Calculated properties

Task: estimate the RPA@r²SCAN result for YVO<sub>4</sub> [P4/nbm, no. 125].
Answer: energy difference ΔE with respect to the I41/amd phase 65.04 meV atom⁻¹